Computed values

## actinium zinc tantalum oxide (AcZnTaO5) [C2/c, monoclinic]
r2SCAN with spin–orbit coupling results
spin-orbit-induced spin splitting in the valence band: 0.00 meV
linear spin-splitting coefficient for holes: 0.00 eV Å
spin splitting Δ_CB: 0.00 meV
spin-splitting parameter α of the conduction band: 0.00 eV Å

## potassium niobium fluoride (K2NbF7) [P21/c, monoclinic]
r2SCAN with spin–orbit coupling results
spin-orbit-induced spin splitting in the valence band: 0.00 meV
linear spin-splitting coefficient for holes: 0.00 eV Å
spin splitting Δ_CB: 0.00 meV
spin-splitting parameter α of the conduction band: 0.00 eV Å

## thallium palladium oxide (TlPd3O4) [Fm-3m, cubic]
r2SCAN with spin–orbit coupling results
spin-orbit-induced spin splitting in the valence band: 0.00 meV
linear spin-splitting coefficient for holes: 0.00 eV Å
spin splitting Δ_CB: 0.00 meV
spin-splitting parameter α of the conduction band: 0.00 eV Å

## nitronium nitrate (N2O5) [P63/mmc, hexagonal]
r2SCAN with spin–orbit coupling results
spin-orbit-induced spin splitting in the valence band: 0.00 meV
linear spin-splitting coefficient for holes: 0.00 eV Å
spin splitting Δ_CB: 0.00 meV
spin-splitting parameter α of the conduction band: 0.00 eV Å

## Tl2Pb2Ge2O7 [P-3m1, trigonal]
r2SCAN with spin–orbit coupling results
spin-orbit-induced spin splitting in the valence band: 0.00 meV
linear spin-splitting coefficient for holes: 0.00 eV Å
spin splitting Δ_CB: 0.00 meV
spin-splitting parameter α of the conduction band: 0.00 eV Å

## MgZnTe2 [Pmn21]
r2SCAN with spin–orbit coupling results
spin-orbit-induced spin splitting in the valence band: 0.00 meV
spin splitting Δ_CB: 0.00 meV
spin-splitting parameter α of the conduction band: 0.08 eV Å

## ordered K0.5Na0.5TlBr4 [I-4, tetragonal]
r2SCAN with spin–orbit coupling results
spin-orbit-induced spin splitting in the valence band: 0.00 meV
spin splitting Δ_CB: 0.00 meV

## Hf3O3N2 [Cm, monoclinic]
r2SCAN with spin–orbit coupling results
spin-orbit-induced spin splitting in the valence band: 80 meV
spin splitting Δ_CB: 20 meV
spin-splitting parameter α of the conduction band: 0.09 eV Å

## barium calcium palladium oxide (Ba2CaPd3O6) [Fmmm, orthorhombic]
r2SCAN with spin–orbit coupling results
spin-orbit-induced spin splitting in the valence band: 0.00 meV
linear spin-splitting coefficient for holes: 0.00 eV Å
spin splitting Δ_CB: 0.00 meV
spin-splitting parameter α of the conduction band: 0.00 eV Å

## potassium lanthanum cerium selenide (K3La3CeSe8) [R-3m, rhombohedral]
r2SCAN with spin–orbit coupling results
spin-orbit-induced spin splitting in the valence band: 0.00 meV
linear spin-splitting coefficient for holes: 0.00 eV Å
spin splitting Δ_CB: 0.00 meV
spin-splitting parameter α of the conduction band: 0.00 eV Å

## cesium thallium silver chloride (Cs2TlAg3Cl6) [P4/mmm, tetragonal]
r2SCAN with spin–orbit coupling results
spin-orbit-induced spin splitting in the valence band: 0.00 meV
linear spin-splitting coefficient for holes: 0.00 eV Å
spin splitting Δ_CB: 0.00 meV
spin-splitting parameter α of the conduction band: 0.00 eV Å

## Na3CdIn3Br8 [R-3m]
r2SCAN with spin–orbit coupling results
spin-orbit-induced spin splitting in the valence band: 0.00 meV
linear spin-splitting coefficient for holes: 0.00 eV Å
spin splitting Δ_CB: 0.00 meV
spin-splitting parameter α of the conduction band: 0.00 eV Å

## LiAg3Pd3O8 [C2/m]
r2SCAN with spin–orbit coupling results
spin-orbit-induced spin splitting in the valence band: 0.00 meV
linear spin-splitting coefficient for holes: 0.00 eV Å
spin splitting Δ_CB: 0.00 meV
spin-splitting parameter α of the conduction band: 0.00 eV Å

## barium lanthanum cadmium oxide (BaLa2CdO5) [I4/mcm, tetragonal]
r2SCAN with spin–orbit coupling results
spin-orbit-induced spin splitting in the valence band: 0.00 meV
linear spin-splitting coefficient for holes: 0.00 eV Å
spin splitting Δ_CB: 0.00 meV
spin-splitting parameter α of the conduction band: 0.00 eV Å

## Rb2TiBr4F2 [I4/mmm, tetragonal]
r2SCAN with spin–orbit coupling results
spin-orbit-induced spin splitting in the valence band: 0.00 meV
linear spin-splitting coefficient for holes: 0.00 eV Å
spin splitting Δ_CB: 0.00 meV
spin-splitting parameter α of the conduction band: 0.00 eV Å

## actinium copper gallium sulfide (AcCu2GaS4) [I222, orthorhombic]
r2SCAN with spin–orbit coupling results
spin-orbit-induced spin splitting in the valence band: 0.00 meV
spin splitting Δ_CB: 1 meV
spin-splitting parameter α of the conduction band: 0.07 eV Å

## potassium indium fluoride (KInF4) [Pnma, orthorhombic]
r2SCAN with spin–orbit coupling results
spin-orbit-induced spin splitting in the valence band: 0.00 meV
linear spin-splitting coefficient for holes: 0.00 eV Å
spin splitting Δ_CB: 0.00 meV
spin-splitting parameter α of the conduction band: 0.00 eV Å

## K3Lu(PO4)2 [P-3, trigonal]
r2SCAN with spin–orbit coupling results
spin-orbit-induced spin splitting in the valence band: 0.00 meV
linear spin-splitting coefficient for holes: 0.00 eV Å
spin splitting Δ_CB: 0.00 meV
spin-splitting parameter α of the conduction band: 0.00 eV Å

## barium gold scandium sulfide (BaAuScS3) [P21/m, monoclinic]
r2SCAN with spin–orbit coupling results
spin-orbit-induced spin splitting in the valence band: 0.00 meV
linear spin-splitting coefficient for holes: 0.00 eV Å
spin splitting Δ_CB: 0.00 meV
spin-splitting parameter α of the conduction band: 0.00 eV Å

## alpha-NaOH [Cmcm]
r2SCAN with spin–orbit coupling results
spin-orbit-induced spin splitting in the valence band: 0.00 meV
linear spin-splitting coefficient for holes: 0.00 eV Å
spin splitting Δ_CB: 0.00 meV
spin-splitting parameter α of the conduction band: 0.00 eV Å

## NaSeO2 [P2/c]
r2SCAN with spin–orbit coupling results
spin-orbit-induced spin splitting in the valence band: 0.00 meV
linear spin-splitting coefficient for holes: 0.00 eV Å
spin splitting Δ_CB: 0.00 meV
spin-splitting parameter α of the conduction band: 0.00 eV Å

## PbCPH6Cl3 [Pm, monoclinic]
r2SCAN with spin–orbit coupling results
spin-orbit-induced spin splitting in the valence band: 26 meV
linear spin-splitting coefficient for holes: 0.66 eV Å
spin splitting Δ_CB: 230 meV
spin-splitting parameter α of the conduction band: 1.9 eV Å

## KAlF4 [P21/m]
r2SCAN with spin–orbit coupling results
spin-orbit-induced spin splitting in the valence band: 0.00 meV
linear spin-splitting coefficient for holes: 0.00 eV Å
spin splitting Δ_CB: 0.00 meV
spin-splitting parameter α of the conduction band: 0.00 eV Å

## thallium strontium fluoride (TlSrF3) [R3c, rhombohedral]
r2SCAN with spin–orbit coupling results
spin-orbit-induced spin splitting in the valence band: 1 meV
spin splitting Δ_CB: 4 meV
spin-splitting parameter α of the conduction band: 0.09 eV Å

## CaAl2O(BO3)2 [R32]
r2SCAN with spin–orbit coupling results
spin-orbit-induced spin splitting in the valence band: 16 meV
spin splitting Δ_CB: 0.00 meV

## rubidium thallium magnesium chloride (Rb3Tl3MgCl8) [R-3m, rhombohedral]
r2SCAN with spin–orbit coupling results
spin-orbit-induced spin splitting in the valence band: 0.00 meV
linear spin-splitting coefficient for holes: 0.00 eV Å
spin splitting Δ_CB: 0.00 meV
spin-splitting parameter α of the conduction band: 0.00 eV Å

## C5H6CdCl3N3O2 [C2/c, monoclinic]
r2SCAN with spin–orbit coupling results
spin-orbit-induced spin splitting in the valence band: 0.00 meV
linear spin-splitting coefficient for holes: 0.00 eV Å
spin splitting Δ_CB: 0.00 meV
spin-splitting parameter α of the conduction band: 0.00 eV Å

## Cd(SH)I [Pmn21, orthorhombic]
r2SCAN with spin–orbit coupling results
spin-orbit-induced spin splitting in the valence band: 56 meV
linear spin-splitting coefficient for holes: 0.66 eV Å
spin splitting Δ_CB: 23 meV
spin-splitting parameter α of the conduction band: 0.56 eV Å

## Na2TcH9 [P-62m]
r2SCAN with spin–orbit coupling results
spin-orbit-induced spin splitting in the valence band: 0.00 meV
spin splitting Δ_CB: 0.00 meV

## C7H5ClO2Ru [P21/c, monoclinic]
r2SCAN with spin–orbit coupling results
spin-orbit-induced spin splitting in the valence band: 0.00 meV
linear spin-splitting coefficient for holes: 0.00 eV Å
spin splitting Δ_CB: 0.00 meV
spin-splitting parameter α of the conduction band: 0.00 eV Å

## NaRaY(BO3)2 [R-3, rhombohedral]
r2SCAN with spin–orbit coupling results
spin-orbit-induced spin splitting in the valence band: 0.00 meV
linear spin-splitting coefficient for holes: 0.00 eV Å
spin splitting Δ_CB: 0.00 meV
spin-splitting parameter α of the conduction band: 0.00 eV Å

## PtC10N2H10Cl2 [P-1, triclinic]
r2SCAN with spin–orbit coupling results
spin-orbit-induced spin splitting in the valence band: 0.00 meV
linear spin-splitting coefficient for holes: 0.00 eV Å
spin splitting Δ_CB: 0.00 meV
spin-splitting parameter α of the conduction band: 0.00 eV Å